First-principles data

Task: estimate the HSE06 ΔSCF on r²SCAN geometries result for interstitial Ni in α-Al2O3 in R-3c (charge 0, atom: O with 1 Ni at 1.84 Å and 3 Al at 1.84 to 1.91 Å, 1.8 Å from the defect) (remark: such values missed their lab check).
Answer: O 1s core-electron binding energy shift (ΔCEBE) relative to the pristine lattice -0.37 eV

Q: What does r²SCAN ΔSCF on HSE06 geometries give for an O atom (bonded to 2 Hf at 2.10 to 2.33 Å and 2 Zr at 2.11 to 2.23 Å; 2.1 Å from the defect's centre; 3.0 Å into the orthorhombic Hf0.5Zr0.5O2 from the interface) at interstitial H (charge -1; 3.4 Å into the orthorhombic Hf0.5Zr0.5O2 from the interface) in a stack of o-Hf0.5Zr0.5O2(100)/a-SiO2 heterostructure (remark: atoms' shifts narrowly missed their lab check; one small model of the interface; the alloy is an ordered stand-in)?
A: The O 1s binding energy shift with respect to the same atom without the defect is -0.25 eV.

Task: estimate the r²SCAN ΔSCF result for an O atom (of a hydroxyl; neighbours Ga at 2.03 Å (which has 5 O), In at 2.08 Å (4 O); H at 0.981 Å; 0.98 Å from the defect) at interstitial H (charge +1; as a hydroxyl; nearest metals Ga at 2.4 Å, In at 2.7 Å, Ga at 2.8 Å, Zn at 2.9 Å and In at 3.5 Å) in amorphous InGaZnO4 of low density (5.53 g/cm³) (remark: a learned potential made the glass; without the cell's charged background, about 0.2 eV higher per unit of positive charge).
Answer: O 1s BE shift vs. mean O BE of the defect-free film 2.01 eV

Q: What does HSE06 ΔSCF on r²SCAN geometries give for an O atom (of a hydroxyl; neighbours Zn at 1.99 Å (which has 4 O), Zn at 2.01 Å (4 O), Zn at 2.02 Å (4 O); H at 0.995 Å; 1.0 Å from the defect) at interstitial H (charge +1; as a hydroxyl; nearest metals Zn at 2.5 Å, Zn at 2.5 Å, Zn at 2.5 Å, Zn at 2.6 Å and Zn at 2.7 Å) in amorphous In-Zn oxide (In:Zn = 1:3) (remark: a learned potential made the glass; without the cell's charged background, about 0.2 eV higher per unit of positive charge)?
A: The O 1s BE shift vs. mean O BE of the defect-free film is 1.69 eV.

Q: What does LAK ΔSCF on r²SCAN geometries give for an O atom (neighbours Zn at 1.99 Å (which has 4 O), In at 2.12 Å (6 O), In at 2.16 Å (5 O), In at 2.34 Å (5 O); 2.47 Å from the defect) at interstitial H (charge -1; as H on metal; nearest metals In at 1.9 Å, In at 2.1 Å, In at 2.9 Å, In at 3.2 Å and In at 3.7 Å) in amorphous 3:1:1 indium-gallium-zinc oxide (remark: not checked against measurements; a learned potential made the glass; usually not the lowest form at this charge; includes a lasting rearrangement of the glass; without the cell's charged background, about 0.2 eV higher per unit of positive charge)?
A: The O 1s BE shift vs. mean O BE of the defect-free film is -0.55 eV.

Q: What does PBEsol ΔSCF on HSE06 geometries give for an O atom (bonded to 2 Si at 1.64 to 1.66 Å with an angle of 137°; 2.9 Å from the defect's centre; 1.2 Å into the amorphous SiO2 from the interface) at a regular Si-Si bond with added NH (charge 0; 1.4 Å into the Si from the interface) in a stack of structural model 2 of SiO2 on (001)-oriented Si (remark: atoms' shifts narrowly missed their lab check; one small model of the interface)?
A: The O 1s binding energy shift with respect to the same atom without the defect is 0.16 eV, the O 1s chemical shift due to initial-state effects, relative to the same atom in the defect-free system is 0.23 eV and the final-state relaxation contribution to the O 1s BE shift vs. the same atom with no defect is -0.07 eV.

Q: What does PBEsol ΔSCF on HSE06 geometries give for an added O atom (bonded to 1 H at 0.97 Å and 1 Si at 1.59 Å with an angle of 122°; 3.9 Å into the amorphous Si2N2O from the interface) at a Si dangling bond (backed by two N and one O) with added OH (charge 0; 3.9 Å into the amorphous Si2N2O from the interface) in a stack of Si2N2O on (001) silicon (remark: atoms' shifts narrowly missed their lab check; one small model of the interface)?
A: The ΔBE(O 1s) vs. the interior mean of defect-free amorphous Si2N2O is 0.17 eV, the O 1s initial-state shift with respect to the average binding energy in the interior of the amorphous Si2N2O without the defect is -0.21 eV and the O 1s CLS, screening part (ref. mean line inside defect-free a-Si2N2O) is 0.38 eV.

Q: What does PBEsol ΔSCF on r²SCAN geometries give for substitutional C on the O site (C_O) in m-zirconium(IV) oxide (charge -2, on the O site with 4 Zr at 2.15 to 2.27 Å, atom: O with 3 Zr at 2.01 to 2.19 Å, 2.6 Å from the defect) (remark: such values missed their lab check)?
A: The O 1s BE shift referenced to the same crystallographic site in the pristine host is -0.60 eV and the O 1s BE shift referenced to the mean over O sites in the pristine host is -0.82 eV.

Task: estimate the HSE06 ΔSCF on r²SCAN geometries result for an O atom (neighbours In at 2.17 Å (which has 6 O), In at 2.18 Å (5 O), In at 2.19 Å (5 O), In at 2.24 Å (6 O)) in amorphous 2:1:1 indium-gallium-zinc oxide (melt-quench model no. 3, without defects) (remark: not checked against measurements; a learned potential made the glass).
Answer: O 1s BE shift vs. mean O BE of the defect-free film -0.41 eV

Q: What does r²SCAN ΔSCF give for the O atom (of those within 4 Å) whose 1s level changes most at an O vacancy holding one H (charge +1) in a-GaZnO (Ga:Zn = 1:5) (remark: not checked against measurements; a learned potential made the glass; without the cell's charged background, about 0.2 eV higher per unit of positive charge; some sites include a lasting rearrangement of the glass)?
A: The ΔEB(O 1s) relative to the O average in the defect-free film (mean of 6 sites) is 0.19 eV, the O 1s core-level binding energy shift relative to the O average in the defect-free film (minimum over 6 sites) is -0.51 eV and the highest of 6 site-resolved oxygen 1s binding-energy shifts, with the oxygen mean in the defect-free film taken as zero is 0.83 eV.

Q: What does PBEsol ΔSCF on HSE06 geometries give for an O atom (bonded to 1 Si at 1.65 Å and 2 Zn at 2.05 to 2.09 Å; bonded to the added Si; 1.5 Å into the amorphous InGaZn4O7 from the interface) at Si on Zn's site with added H (charge +3; 2.3 Å into the amorphous InGaZn4O7 from the interface) in a stack of amorphous Al2O3/amorphous InGaZn4O7 heterostructure (remark: atoms' shifts narrowly missed their lab check; one small model of the interface; includes a wider rearrangement of the stack)?
A: The O 1s binding energy shift with respect to the same atom without the defect is 1.76 eV, the O 1s chemical shift due to initial-state effects, relative to the same atom in the defect-free system is 1.31 eV and the final-state relaxation contribution to the O 1s BE shift vs. the same atom with no defect is 0.45 eV.

Q: What does r²SCAN ΔSCF give for an O atom (neighbours Ga at 1.84 Å (which has 4 O), Ga at 1.85 Å (4 O), In at 2.10 Å (6 O)) in a-InGaO (In:Ga = 1:1) (melt-quench model no. 4, without defects) (remark: not checked against measurements; a learned potential made the glass)?
A: The O 1s BE shift vs. mean O BE of the defect-free film is 0.25 eV.